DFT results

harmonic transition-state theory on optB88-vdW//rev-vdW-DF2 gives NH₃* → NH₂* + H* on ethylbenzene-precovered Ru(101̄5) (1.8 molecules/nm²) (1.69 nm² cell, PhEt: ethylbenzene) (remark: the same calculation in rev-vdW-DF2 missed its lab check on clean surfaces' barriers) a log10 of the forward rate coefficient in s⁻¹ at 200 °C of 4.2, a log10 of the forward rate coefficient in s⁻¹ at 300 °C of 5.7, a log10 of the forward rate coefficient in s⁻¹ at 400 °C of 6.9 and a log10 of the backward rate constant in site⁻¹ s⁻¹ at 300 °C and unit coverages of -1.5.